{"formula": "ordered Sb2Se2.625S0.375", "sg": "P-1, triclinic", "xc": "r2SCAN+rVV10", "stiffness coefficient c24 [GPa]": 0.1, "stiffness coefficient c25 [GPa]": 0.0, "stiffness coefficient c26 [GPa]": 8.3, "stiffness coefficient c34 [GPa]": 0.1, "stiffness coefficient c35 [GPa]": -0.1, "stiffness coefficient c36 [GPa]": 0.6}